Simulation summary

formula & space group & method & remark & result \\
\hline
Mg4GeSi & R-3m & r2SCAN+rVV10 & - & r2SCAN-BTE κ$_l$ ∥ a at 300 K 7.39 W/mK; κ$_{lat}$,b (300 K, BTE, r2SCAN) 7.39 W/mK; c-axis κ$_{lat}$ at 300 K from first-principles Boltzmann transport (r²SCAN) 6.61 W/mK; MFP below which phonons contribute 50% of κ$_{lat}$ at 300 K (r²SCAN, BTE) 25.6 nm; average lattice thermal conductivity κ$_L$ at 300 K without isotope scattering (Boltzmann transport equation, r2SCAN) 7.48 W/mK; four-phonon scattering fraction for heat-carrying modes at 300 K from the Boltzmann transport equation with r2SCAN 5.4 % \\
half-Heusler TiPdSn & - & r²SCAN & - & r2SCAN-BTE κ$_l$ ∥ a at 300 K 14.53 W/mK; κ$_{lat}$,b (300 K, BTE, r2SCAN) 14.53 W/mK; c-axis κ$_{lat}$ at 300 K from first-principles Boltzmann transport (r²SCAN) 14.53 W/mK; MFP below which phonons contribute 50% of κ$_{lat}$ at 300 K (r²SCAN, BTE) 95.0 nm; average lattice thermal conductivity κ$_L$ at 300 K without isotope scattering (Boltzmann transport equation, r2SCAN) 15.17 W/mK; four-phonon scattering fraction for heat-carrying modes at 300 K from the Boltzmann transport equation with r2SCAN 4.8 % \\
rhombohedral Sr$_3$Sc(BO$_3$)$_3$ & R$\bar{3}$ & r²SCAN & - & r2SCAN-BTE κ$_l$ ∥ a at 300 K 1.78 W/mK; κ$_{lat}$,b (300 K, BTE, r2SCAN) 1.78 W/mK; c-axis κ$_{lat}$ at 300 K from first-principles Boltzmann transport (r²SCAN) 2.33 W/mK; MFP below which phonons contribute 50% of κ$_{lat}$ at 300 K (r²SCAN, BTE) 13.6 nm; average lattice thermal conductivity κ$_L$ at 300 K without isotope scattering (Boltzmann transport equation, r2SCAN) 1.98 W/mK; four-phonon scattering fraction for heat-carrying modes at 300 K from the Boltzmann transport equation with r2SCAN 9.0 % \\
orthorhombic CaTaO$_2$N (calcium tantalum oxynitride) & Pmc2$_1$ & r²SCAN & - & r2SCAN-BTE κ$_l$ ∥ a at 300 K 4.13 W/mK; κ$_{lat}$,b (300 K, BTE, r2SCAN) 3.34 W/mK; c-axis κ$_{lat}$ at 300 K from first-principles Boltzmann transport (r²SCAN) 4.22 W/mK; MFP below which phonons contribute 50% of κ$_{lat}$ at 300 K (r²SCAN, BTE) 18.7 nm; average lattice thermal conductivity κ$_L$ at 300 K without isotope scattering (Boltzmann transport equation, r2SCAN) 3.92 W/mK; four-phonon scattering fraction for heat-carrying modes at 300 K from the Boltzmann transport equation with r2SCAN 7.5 % \\
Rb2SiS3 & C2/m & r²SCAN & - & r2SCAN-BTE κ$_l$ ∥ a at 300 K 0.60 W/mK; κ$_{lat}$,b (300 K, BTE, r2SCAN) 0.74 W/mK; c-axis κ$_{lat}$ at 300 K from first-principles Boltzmann transport (r²SCAN) 0.53 W/mK; MFP below which phonons contribute 50% of κ$_{lat}$ at 300 K (r²SCAN, BTE) 7.6 nm; average lattice thermal conductivity κ$_L$ at 300 K without isotope scattering (Boltzmann transport equation, r2SCAN) 0.64 W/mK; four-phonon scattering fraction for heat-carrying modes at 300 K from the Boltzmann transport equation with r2SCAN 25.2 % \\
trigonal Tm$_2$O$_2$(CN$_2$) & P$\bar{3}$m1 & r²SCAN & - & r2SCAN-BTE κ$_l$ ∥ a at 300 K 10.36 W/mK; κ$_{lat}$,b (300 K, BTE, r2SCAN) 10.36 W/mK; c-axis κ$_{lat}$ at 300 K from first-principles Boltzmann transport (r²SCAN) 6.14 W/mK; MFP below which phonons contribute 50% of κ$_{lat}$ at 300 K (r²SCAN, BTE) 28.5 nm; average lattice thermal conductivity κ$_L$ at 300 K without isotope scattering (Boltzmann transport equation, r2SCAN) 8.96 W/mK; four-phonon scattering fraction for heat-carrying modes at 300 K from the Boltzmann transport equation with r2SCAN 11.9 % \\
triclinic Ga$_2$Si$_4$O$_{11}$ & P1 & r2SCAN+rVV10 & - & r2SCAN-BTE κ$_l$ ∥ a at 300 K 8.78 W/mK; κ$_{lat}$,b (300 K, BTE, r2SCAN) 8.49 W/mK; c-axis κ$_{lat}$ at 300 K from first-principles Boltzmann transport (r²SCAN) 1.55 W/mK; MFP below which phonons contribute 50% of κ$_{lat}$ at 300 K (r²SCAN, BTE) 14.2 nm; average lattice thermal conductivity κ$_L$ at 300 K without isotope scattering (Boltzmann transport equation, r2SCAN) 6.53 W/mK; four-phonon scattering fraction for heat-carrying modes at 300 K from the Boltzmann transport equation with r2SCAN 18.0 % \\
Mg2CdZnS4 & I-42m & r2SCAN+rVV10 & - & r2SCAN-BTE κ$_l$ ∥ a at 300 K 10.48 W/mK; κ$_{lat}$,b (300 K, BTE, r2SCAN) 10.48 W/mK; c-axis κ$_{lat}$ at 300 K from first-principles Boltzmann transport (r²SCAN) 7.87 W/mK; MFP below which phonons contribute 50% of κ$_{lat}$ at 300 K (r²SCAN, BTE) 130.3 nm; average lattice thermal conductivity κ$_L$ at 300 K without isotope scattering (Boltzmann transport equation, r2SCAN) 9.88 W/mK; four-phonon scattering fraction for heat-carrying modes at 300 K from the Boltzmann transport equation with r2SCAN 11.4 % \\
orthorhombic BaSiN$_2$ & Cmce & r2SCAN+rVV10 & - & r2SCAN-BTE κ$_l$ ∥ a at 300 K 10.58 W/mK; κ$_{lat}$,b (300 K, BTE, r2SCAN) 4.76 W/mK; c-axis κ$_{lat}$ at 300 K from first-principles Boltzmann transport (r²SCAN) 10.19 W/mK; MFP below which phonons contribute 50% of κ$_{lat}$ at 300 K (r²SCAN, BTE) 37.7 nm; average lattice thermal conductivity κ$_L$ at 300 K without isotope scattering (Boltzmann transport equation, r2SCAN) 8.57 W/mK; four-phonon scattering fraction for heat-carrying modes at 300 K from the Boltzmann transport equation with r2SCAN 4.8 % \\
monoclinic Mg$_2$ZnS$_3$ & Cc & r2SCAN+rVV10 & - & r2SCAN-BTE κ$_l$ ∥ a at 300 K 13.20 W/mK; κ$_{lat}$,b (300 K, BTE, r2SCAN) 11.33 W/mK; c-axis κ$_{lat}$ at 300 K from first-principles Boltzmann transport (r²SCAN) 13.87 W/mK; MFP below which phonons contribute 50% of κ$_{lat}$ at 300 K (r²SCAN, BTE) 112.4 nm; average lattice thermal conductivity κ$_L$ at 300 K without isotope scattering (Boltzmann transport equation, r2SCAN) 13.16 W/mK; four-phonon scattering fraction for heat-carrying modes at 300 K from the Boltzmann transport equation with r2SCAN 8.3 % \\
trigonal BaZnO$_2$ (barium zinc oxide) & P3$_1$21 & r²SCAN & - & r2SCAN-BTE κ$_l$ ∥ a at 300 K 2.74 W/mK; κ$_{lat}$,b (300 K, BTE, r2SCAN) 2.74 W/mK; c-axis κ$_{lat}$ at 300 K from first-principles Boltzmann transport (r²SCAN) 3.17 W/mK; MFP below which phonons contribute 50% of κ$_{lat}$ at 300 K (r²SCAN, BTE) 42.2 nm; average lattice thermal conductivity κ$_L$ at 300 K without isotope scattering (Boltzmann transport equation, r2SCAN) 2.89 W/mK; four-phonon scattering fraction for heat-carrying modes at 300 K from the Boltzmann transport equation with r2SCAN 9.7 % \\
orthorhombic DyMoB$_4$ & Pbam & r²SCAN & - & r2SCAN-BTE κ$_l$ ∥ a at 300 K 30.24 W/mK; κ$_{lat}$,b (300 K, BTE, r2SCAN) 28.18 W/mK; c-axis κ$_{lat}$ at 300 K from first-principles Boltzmann transport (r²SCAN) 36.30 W/mK; MFP below which phonons contribute 50% of κ$_{lat}$ at 300 K (r²SCAN, BTE) 259.3 nm; average lattice thermal conductivity κ$_L$ at 300 K without isotope scattering (Boltzmann transport equation, r2SCAN) 34.62 W/mK; four-phonon scattering fraction for heat-carrying modes at 300 K from the Boltzmann transport equation with r2SCAN 1.3 % \\
spinel MgSc$_2$Te$_4$ & - & r2SCAN+rVV10 & - & r2SCAN-BTE κ$_l$ ∥ a at 300 K 3.84 W/mK; κ$_{lat}$,b (300 K, BTE, r2SCAN) 3.84 W/mK; c-axis κ$_{lat}$ at 300 K from first-principles Boltzmann transport (r²SCAN) 3.84 W/mK; MFP below which phonons contribute 50% of κ$_{lat}$ at 300 K (r²SCAN, BTE) 79.0 nm; average lattice thermal conductivity κ$_L$ at 300 K without isotope scattering (Boltzmann transport equation, r2SCAN) 3.89 W/mK; four-phonon scattering fraction for heat-carrying modes at 300 K from the Boltzmann transport equation with r2SCAN 12.3 % \\
trigonal InSiS$_3$ & P$\bar{3}$1m & r2SCAN+rVV10 & - & r2SCAN-BTE κ$_l$ ∥ a at 300 K 6.84 W/mK; κ$_{lat}$,b (300 K, BTE, r2SCAN) 6.84 W/mK; c-axis κ$_{lat}$ at 300 K from first-principles Boltzmann transport (r²SCAN) 2.07 W/mK; MFP below which phonons contribute 50% of κ$_{lat}$ at 300 K (r²SCAN, BTE) 89.6 nm; average lattice thermal conductivity κ$_L$ at 300 K without isotope scattering (Boltzmann transport equation, r2SCAN) 5.27 W/mK; four-phonon scattering fraction for heat-carrying modes at 300 K from the Boltzmann transport equation with r2SCAN 6.8 % \\
HgSnAs2 & I-42d & r²SCAN & without scattering by electrons & r2SCAN-BTE κ$_l$ ∥ a at 300 K 1.03 W/mK; κ$_{lat}$,b (300 K, BTE, r2SCAN) 1.03 W/mK; c-axis κ$_{lat}$ at 300 K from first-principles Boltzmann transport (r²SCAN) 1.11 W/mK; average lattice thermal conductivity κ$_L$ at 300 K without isotope scattering (Boltzmann transport equation, r2SCAN) 1.06 W/mK; r2SCAN-BTE phonon thermal conductivity at 300 K, maximised over all directions 1.11 W/mK \\
orthorhombic Na$_2$AgSb & Cmcm & r²SCAN & - & r2SCAN-BTE κ$_l$ ∥ a at 300 K 1.01 W/mK; κ$_{lat}$,b (300 K, BTE, r2SCAN) 1.09 W/mK; c-axis κ$_{lat}$ at 300 K from first-principles Boltzmann transport (r²SCAN) 1.64 W/mK; MFP below which phonons contribute 50% of κ$_{lat}$ at 300 K (r²SCAN, BTE) 18.0 nm; average lattice thermal conductivity κ$_L$ at 300 K without isotope scattering (Boltzmann transport equation, r2SCAN) 1.25 W/mK; four-phonon scattering fraction for heat-carrying modes at 300 K from the Boltzmann transport equation with r2SCAN 13.4 % \\